Within DFT-r2SCAN, double perovskite Sr2CdTeO6 is found to have a density of 6.16 g/cm^3, a ΔE vs. competing phases of -31 meV per atom and an E_coh of 4.57 eV/atom.